Calculated properties

Compound & Theory & Remark & E_m of the substitutional F–W vacancy pair along [1-10] [eV] & E_m of the substitutional F–W vacancy pair along [11-4] [eV] & Energy barrier for interstitial fluorine migration parallel to [1-10] [eV] & Energy barrier for interstitial fluorine migration parallel to [11-4] [eV] \\
\hline
F diffusion along the Σ9 (221)[1-10] symmetric tilt grain boundary in bcc W & RPBE & the same calculation in r2SCAN missed its lab check; may depend on the cell's width & 1.26 & 1.99 & 1.40 & 1.55 \\